DFT results

With SCAN, we obtain for monoclinic ordered Sn0.5Ge0.5Se2 in P2/m, no. 10 (remark: doubtful: so small a gap may close between the k-points) a calculated band gap of 0.06 eV.
With HSE06@PBE, we obtain for trigonal ordered Ga0.5Al0.5N in P3m1, no. 156 (+4.5% biaxial strain in the (0001) plane) a calculated band gap of 3.43 eV.
Calculations on tetragonal NaCuTe in P4/nmm, no. 129 with DFT-HSE06 yield a calculated band gap of 1.65 eV.
With PBE+D3(BJ), we obtain for cubic ordered AlAs0.25P0.75 in P-43m, no. 215 a calculated band gap of 1.35 eV.